## trigonal Mo₄Al₂Nb₃ [#164], -3% uniaxial strain along [1-100]
r2SCAN results
density of states within about 0.2 eV of the Fermi level: 0.575 states/eV per atom
energy relative to the unstrained cell: 8.585 meV/atom
uniaxial stress, positive in tension: -5.816 GPa

## RbKNaAgF6 [F-43m], on the lattice of RbKNaCuF6
SOGGA results
density of states within about 0.2 eV of the Fermi level: 0.872 states/eV per atom

## orthorhombic AlInNSb [#26]
r2SCAN results
remark: doubtful
density of states within about 0.2 eV of the Fermi level: 0.369 states/eV per atom

## tetragonal AlAg₂Ti [#123]
LDA results
density of states within about 0.2 eV of the Fermi level: 0.857 states/eV per atom
mean Fermi velocity: 4.303 10⁵ m/s
largest spin moment on one atom: 0.000 μB

## rhombohedral titanium diselenide (TiSe₂) [#166], at 2 GPa
r²SCAN+D3(BJ) results
density of states within about 0.2 eV of the Fermi level: 0.233 states/eV per atom
mean Fermi velocity: 3.684 10⁵ m/s

## Fe7Mn3 [P3m1], +2.25% shear strain between [0001] and [11-20]
PBEsol results
density of states within about 0.2 eV of the Fermi level: 1.225 states/eV per atom
energy relative to the unstrained cell: 2.792 meV/atom
shear stress: 3.983 GPa

## tetragonal Y₂PN₂ [#139], on the lattice of U2PN2
PBEsol+SOC results
density of states within about 0.2 eV of the Fermi level: 0.965 states/eV per atom

## hexagonal Al₃Ru [#194], -1% biaxial strain in the (11-20) plane
r2SCAN results
density of states within about 0.2 eV of the Fermi level: 0.249 states/eV per atom
energy relative to the unstrained cell: 3.002 meV/atom
mean in-plane stress, positive in tension: -3.142 GPa

## rhombohedral RhV₃Hf₂ [#166]
OFR2 results
density of states within about 0.2 eV of the Fermi level: 0.611 states/eV per atom

## FeTi2Ga2 [P4/mbm], +1.5% biaxial strain in the (001) plane
PBEsol results
density of states within about 0.2 eV of the Fermi level: 0.646 states/eV per atom
spin polarisation near the Fermi level: 2.72 %
largest spin moment on one atom: 1.684 μB
mean in-plane stress, positive in tension: 3.114 GPa

## orthorhombic Sc₅Sb₄Se [#71], on the lattice of Sc5Sb4S
mBEEF results
density of states within about 0.2 eV of the Fermi level: 0.251 states/eV per atom

## orthorhombic AlTa₅ [#65], +2.25% uniaxial strain along [010]
SCAN results
density of states within about 0.2 eV of the Fermi level: 0.940 states/eV per atom